DFT results

Q: What does r2SCAN meta-GGA give for LaCuAuGe$_2$ in I$\bar{4}$m2, #119?
A: The c-axis resistivity–mean free path product is 17.41 10⁻¹⁶ Ω m².

Q: What does r2SCAN meta-GGA give for MgTaSb in P4/nmm, #129 (in the MgHfSb lattice)?
A: The c-axis resistivity–mean free path product is 60.27 10⁻¹⁶ Ω m².

Q: What does r2SCAN meta-GGA give for BaHfRuAs$_2$ in I$\bar{4}$m2, #119 (in the BaTaRuAs$_2$ lattice)?
A: The c-axis resistivity–mean free path product is 80.36 10⁻¹⁶ Ω m².

Task: estimate the r2SCAN meta-GGA result for SrCuPtGa$_2$ in I$\bar{4}$m2, #119.
Answer: c-axis resistivity–mean free path product 18.05 10⁻¹⁶ Ω m²

Task: estimate the r2SCAN meta-GGA result for CdNi2AuN in P4/mmm.
Answer: c-axis resistivity–mean free path product 11.21 10⁻¹⁶ Ω m²

Task: estimate the r2SCAN meta-GGA result for Zr2VC2N in P-3m1.
Answer: c-axis resistivity–mean free path product 41.51 10⁻¹⁶ Ω m²

Task: estimate the GGA-PBEsol result for Ru$_5$Cu in P$\bar{6}$2m, #189 (in the Ru$_5$Pt lattice).
Answer: c-axis resistivity–mean free path product 9.057 10⁻¹⁶ Ω m²

Q: What does r2SCAN meta-GGA give for La2GaSn2Ge in P-6m2?
A: The c-axis resistivity–mean free path product is 22.67 10⁻¹⁶ Ω m².

Task: estimate the r2SCAN meta-GGA result for CaAgCu in P4/nmm, #129 (in the CaMgCu lattice).
Answer: c-axis resistivity–mean free path product 42.58 10⁻¹⁶ Ω m²

Task: estimate the r2SCAN meta-GGA result for PdNiAgIn$_2$ in P3m1, #156.
Answer: c-axis resistivity–mean free path product 9.394 10⁻¹⁶ Ω m²

Q: What does r2SCAN meta-GGA give for Hf$_4$RhZn in P4/mmm, #123?
A: The c-axis resistivity–mean free path product is 25.14 10⁻¹⁶ Ω m².

Task: estimate the GGA-PBEsol result for Cu$_2$Sn in P4/nmm, #129.
Answer: c-axis resistivity–mean free path product 9.591 10⁻¹⁶ Ω m²

Q: What does r2SCAN meta-GGA give for NiZnGe in P4/nmm, #129?
A: The c-axis resistivity–mean free path product is 9.606 10⁻¹⁶ Ω m².

Q: What does r2SCAN meta-GGA give for LiAuSn in P6$_3$/mmc, #194?
A: The c-axis resistivity–mean free path product is 10.30 10⁻¹⁶ Ω m².

Task: estimate the GGA-PBEsol result for Pt$_3$Ag in I4/mmm, #139.
Answer: c-axis resistivity–mean free path product 8.790 10⁻¹⁶ Ω m²

Q: What does r2SCAN meta-GGA give for Nb$_2$Ge in P4/nmm, #129?
A: The c-axis resistivity–mean free path product is 16.69 10⁻¹⁶ Ω m².

Q: What does r2SCAN meta-GGA give for BaCdAgGe2 in I-4m2?
A: The c-axis resistivity–mean free path product is 21.17 10⁻¹⁶ Ω m².

Task: estimate the GGA-PBEsol result for V$_2$In$_2$N in R$\bar{3}$m, #166 (remark: doubtful: two programs disagree under PBEsol).
Answer: c-axis resistivity–mean free path product 11.85 10⁻¹⁶ Ω m²

Q: What does r2SCAN meta-GGA give for ZrAgZn2 in P4/mmm?
A: The c-axis resistivity–mean free path product is 8.234 10⁻¹⁶ Ω m².

Q: What does r2SCAN meta-GGA give for La2GaSi2Ge in P-6m2 (on the lattice of La2GaAl2Ge)?
A: The c-axis resistivity–mean free path product is 20.25 10⁻¹⁶ Ω m².

Q: What does r2SCAN meta-GGA give for HfRu$_2$Ti in P4/mmm, #123?
A: The c-axis resistivity–mean free path product is 18.44 10⁻¹⁶ Ω m².

Task: estimate the r2SCAN meta-GGA result for ZrW$_3$Ge$_2$ in I4mm, #107.
Answer: c-axis resistivity–mean free path product 67.28 10⁻¹⁶ Ω m²

Task: estimate the r2SCAN meta-GGA result for Ba$_2$SrIn$_2$ in P$\bar{3}$m1, #164.
Answer: c-axis resistivity–mean free path product 65.74 10⁻¹⁶ Ω m²

Q: What does r2SCAN meta-GGA give for LaY$_4$ in I4/m, #87?
A: The c-axis resistivity–mean free path product is 11.91 10⁻¹⁶ Ω m².

Q: What does GGA-PBEsol give for Mg$_2$AuZn$_3$ in R$\bar{3}$m, #166?
A: The c-axis resistivity–mean free path product is 12.54 10⁻¹⁶ Ω m².

Task: estimate the GGA-PBEsol result for Zn$_2$Sc$_2$Zr in I4/mmm, #139 (in the Mg$_2$Sc$_2$Zr lattice).
Answer: c-axis resistivity–mean free path product 22.27 10⁻¹⁶ Ω m²

Q: What does r2SCAN meta-GGA give for tantalum diarsenide (TaAs$_2$) in P4/nmm, #129?
A: The c-axis resistivity–mean free path product is 32.24 10⁻¹⁶ Ω m².

Task: estimate the GGA-PBEsol result for SrAgLiSi2 in I-4m2 (on the lattice of SrAgCuSi2).
Answer: c-axis resistivity–mean free path product 10.91 10⁻¹⁶ Ω m²

Q: What does r2SCAN meta-GGA give for ScNiAl in P6$_3$/mmc, #194?
A: The c-axis resistivity–mean free path product is 8.129 10⁻¹⁶ Ω m².

Task: estimate the r2SCAN meta-GGA result for PtCd5 in P-62m.
Answer: c-axis resistivity–mean free path product 10.58 10⁻¹⁶ Ω m²

Q: What does r2SCAN meta-GGA give for HfZrCu in P4/nmm, #129 (remark: doubtful)?
A: The c-axis resistivity–mean free path product is 29.91 10⁻¹⁶ Ω m².

Q: What does r2SCAN meta-GGA give for In$_2$AlP$_3$ in P$\bar{3}$m1, #164 (-3% biaxial strain in (0001), no Poisson relaxation)?
A: The c-axis resistivity–mean free path product is 13.99 10⁻¹⁶ Ω m², the energy difference ΔE with respect to the unstrained lattice is 24.67 meV atom⁻¹ and the average in-plane stress (tensile positive) is -7.414 GPa.